First-principles data

Compound  Space group  Case  Functional  Ionization energy calculated with the slab's functional [eV]  E_vac − E_CBM with the slab's XC functional [eV]
(111)-oriented BiNa2Rb surface  No. 225  -  r2SCAN+rVV10  1.91  1.34
(0001)-oriented Cu3K3As2 surface  No. 166  -  r2SCAN+rVV10  2.24  0.89
HfSnO4  Pmn21  (010) surface  r2SCAN+rVV10  8.44  5.33
(11-20)-oriented Sn2MgCaO6 surface  No. 146  against: InP  r2SCAN+rVV10  7.63  4.58